Crystal & Case & Method & Remark & Result \\
\hline
bare Mo(110) slab & reaction InCp → In* + C5H5* (InCp = (cyclopentadienyl)indium), 1.12 nm² surface unit cell & r²SCAN+rVV10 & not checked against measurements & reaction energy from the separated reactants to the adsorbed products -3.97 eV \\
CHCHCHCC* → CCHCHCC* + H* on Ru(10$\bar{1}$1) & - & rev-vdW-DF2 & not checked against measurements & reaction energy with each species adsorbed separately -0.28 eV \\
methylated amorphous SiO$_{2}$ with 2.8 Si-CH$_{3}$/nm² and 1.4 OH/nm² (model of SiOCH) & reaction O-H* + HfCpCl3 → O-Hf(C5H5)Cl2* + HCl (HfCpCl3 = trichloro(cyclopentadienyl)hafnium), 1.45 nm² surface unit cell & HSE06-D3(BJ)//r²SCAN+rVV10 & not checked against measurements; one patch of a glass that a learned potential made; the slab may have a lower form & reaction energy from the separated reactants to the adsorbed products -0.75 eV; reaction energy including product desorption, relative to the separated reactants -0.40 eV; energy of desorption of the volatile product 0.35 eV \\
H-elimination step cyclo[C(O)CCHCH$_{2}$CCHCHCH$_{2}$]* → cyclo[C(O)CCHCHCCHCHCH$_{2}$]* + H* on an Rh(211) slab & - & optB88-vdW//rev-vdW-DF2 & not checked against measurements & reaction energy with each species adsorbed separately -0.18 eV \\
elementary step CCHCO* + * → CHC* + CO* on Ir(111) & - & rev-vdW-DF2 & not checked against measurements & reaction energy with each species adsorbed separately -0.43 eV \\
bare W(110) slab & reaction Hf(OiPr)4 → C12H27HfO4* + H* (by C-H scission; Hf(OiPr)4 = tetraisopropoxohafnium), 1.48 nm² surface unit cell & optB88-vdW//r²SCAN+rVV10 & not checked against measurements & reaction energy from the separated reactants to the adsorbed products -4.00 eV \\